{"formula": "surface obtained by adding 10.6 O atoms per nm² to bare W(110)", "case": "recoil ejection of W from the surface, kick along the outward normal to W, 10 W-W and 3 W-O bonds to the surface, 1.16 Å below the highest atom, 0.85 nm² cell at 0 K, one trajectory at 17.97 eV recoil", "xc": "r²SCAN molecular dynamics", "max. W restoring force [eV/Å]": 6.41, "outward normal displacement of W at peak force [Å]": 2.89, "polar angle of the outgoing velocity as the W comes free [°]": 23, "in-plane E_k of the W recoil as it escapes the surface [eV]": 0.31, "instantaneous kinetic energy of the substrate atoms as the W breaks clear [eV]": 1.83, "maximum slab-atom displacement d_max as the W clears the surface [Å]": 1.42}